DFT results

transition-state theory on rev-vdW-DF2//r2SCAN+rVV10 gives the reaction TiBr4 → TiBr3* + Br* at a full inhibitor layer of aniline (bound by aniline → C6H6N* + ½ H2; 1.9 per nm²) on bare ruthenium(0001) (10 Pa gas pressure, 1.57 nm² cell) (remark: not checked against measurements; from a constrained structure, not a true saddle; with estimated vibrations) a log10 of the reverse rate constant in s⁻¹ (400 °C) of 11.6 and a log10 of the reaction probability per collision (400 °C) of 0.0.
transition-state theory on optB88-vdW//r2SCAN+rVV10 predicts that the reaction Si(NCO)4 → Si(NCO)3* + NCO* at a full inhibitor layer of aniline (bound by aniline → C6H6N* + ½ H2; 2.6 per nm²), less one molecule per cell, on bare molybdenum(110) (10 Pa gas pressure, 1.54 nm² cell) (remark: not checked against measurements; with estimated vibrations) has a log10 of the reverse rate constant in s⁻¹ (250 °C) of 12.2 and a log10 of the forward rate per site in s⁻¹, ignoring the reverse reaction (250 °C) of 4.2.
transition-state theory on optB88-vdW//r2SCAN+rVV10 gives the reaction [C4H9S]* + ZnEt2 → Et* + [C4H9S]ZnEt (ZnEt2 = diethylzinc) at a full inhibitor layer of butanethiol (bound by BuSH → C4H9S* + ½ H2; 5.6 per nm²) on bare TiN(100) surface (10 Pa gas pressure, 1.78 nm² cell) (remark: not checked against measurements; from a constrained structure, not a true saddle; in the adsorbed product the ligand only bridges to the surface; the products lie above the transition state; the reference layer relaxed to a lower form; the top may be a constrained point on the way into the layer; with estimated vibrations) a log10 of the reverse rate constant in s⁻¹ (250 °C) of 11.1.
transition-state theory on rev-vdW-DF2//r2SCAN+rVV10 predicts that the reaction Ta(NtBu)(NMe2)3 → C10H26N4Ta* + H* (by C-H scission; Ta(NtBu)(NMe2)3 = (tert-butylimido)tris(dimethylamido)tantalum) at a full inhibitor layer of aniline (bound by aniline → C6H6N* + ½ H2; 5.4 per nm²), less one molecule per cell, on bare copper(111) (10 Pa gas pressure, 1.48 nm² cell) (remark: not checked against measurements; a product has no bond to the surface, and might desorb; with estimated vibrations) has a log10 of the reverse rate constant in s⁻¹ (250 °C) of 2.4.
transition-state theory on rev-vdW-DF2//r2SCAN+rVV10 gives the reaction C3H7O* → C3H7* + O* at a full inhibitor layer of isopropanol (bound by iPrOH → C3H7O* + ½ H2; 4.0 per nm²) on bare tungsten(110) (surface cell area 1.48 nm²) (remark: r2SCAN+rVV10 missed its lab check on layers' densities and losses; a higher saddle may lie on the way; an unconfirmed saddle; an upper limit; its electronic state is in doubt; the products may lie far above their lowest places; with estimated vibrations) a log10 of the reverse rate constant in s⁻¹ (250 °C) of 0.4.
transition-state theory on ωB97M-V//r2SCAN+rVV10 predicts that the reaction Mo(CO)6 → Mo(CO)5* + CO on amorphous HfO2 with 6.7 × 10¹⁴ F atoms/cm² (10 Pa gas pressure, 1.19 nm² cell) (remark: r2SCAN+rVV10 missed its lab check on sticking probabilities; one patch of a glass that a learned potential made; the slab has a lower form) has a log10 of the reverse rate constant in s⁻¹ (250 °C) of 8.1 and a log10 of the reaction probability per collision (250 °C) of -10.7.
transition-state theory on optB88-vdW//r2SCAN+rVV10 gives the reaction C3H9OSi* + H2O → C3H10OSi + OH* at a full inhibitor layer of (dimethylamino)trimethylsilane (bound by SiMe3(NMe2) + H* → SiC3H9* + C2H7N; 2.8 per nm²) on native cobalt oxide, modelled as wurtzite CoO(0001) with 5.7 bridging OH/nm² (10 Pa gas pressure, 1.40 nm² cell) (remark: r2SCAN+rVV10 missed its lab check on layers' densities and losses; a higher saddle may lie on the way; the saddle may be that of another motion; the top comes before the co-reactant splits; this method nearly closes the oxide's gap) a log10 of the reverse rate constant in s⁻¹ (250 °C) of 7.5 and a log10 of the reaction probability per collision (250 °C) of -7.8.
transition-state theory on r2SCAN+rVV10 gives the reaction C2H3O2* + H2 → AcOH + H* at a full inhibitor layer of acetic acid (bound by AcOH → C2H3O2* + ½ H2; 6.8 per nm²) on bare Co(0001) (1.47 nm² cell, gas at 10 Pa) (remark: this method missed its lab check on layers' densities and losses) a log10 of the reverse rate constant in s⁻¹ (250 °C) of 9.9 and a log10 of the reaction probability per collision (250 °C) of -4.6.